Computed values

* TaMoN2 (space group P-6): MACE-MPA-0 (machine-learned potential) B0 269 GPa
* orthorhombic Si4TaTi3 (space group Pmmm, orthorhombic): PET-OMat-S (machine-learned potential) B0 141 GPa
* hexagonal AsTi (space group P63/mmc, hexagonal), initial structure: P63/mmc: LDA B0 139 GPa
* trigonal In2N3Sc (space group P3m1, trigonal): PET-OMAD-S (machine-learned potential) B0 135 GPa
* trigonal SSn3Te2 (space group P-3m1, trigonal): PET-OMAD-S (machine-learned potential) B0 49 GPa
* cubic ordered Cd0.75Zn0.25S (space group P-43m, cubic): LDA B0 73 GPa
* GeSnO4 (space group Cmmm): MACE-MPA-0 (machine-learned potential) B0 190 GPa
* monoclinic CdNiTe2 (space group Cm, monoclinic): PET-OMat-S (machine-learned potential) B0 45 GPa
* AuS (space group P63mc): MACE-MPA-0 (machine-learned potential) B0 58 GPa
* monoclinic Ce3O8Ti (space group C2/m, monoclinic): MACE-MPA-0+D3(BJ) (machine-learned potential) B0 204 GPa
* ScZrH4 (space group R-3m): PET-MAD-S 1.6 (machine-learned potential) B0 89 GPa
* trigonal Mn2Te3Zn (space group P-3m1, trigonal): SevenNet-l3i5 (machine-learned potential) (remark: doubtful: it relaxed to a cell whose proportions differ from the given one's by over 8%) B0 44 GPa
* tetragonal Al2NbNi4Ti (space group P4/mmm, tetragonal): PET-OMat-S (machine-learned potential) B0 172 GPa
* monoclinic AlAs2Ga5P4 (space group Cm, monoclinic): PBEsol B0 80 GPa
* CuAu-I-type GaAs0.5Sb0.5: PET-OMat-S (machine-learned potential) B0 51 GPa
* rhombohedral Bi2Cu4Na (space group R-3m, rhombohedral): MACE-MPA-0 (machine-learned potential) (remark: doubtful: it relaxed to a cell whose proportions differ from the given one's by over 8%) B0 35 GPa